Simulation summary

tetragonal Al6 Ni1 Pt1 Rh4 in I4/mmm | DFT-PBEsol | formation energy: -1.0 eV per atom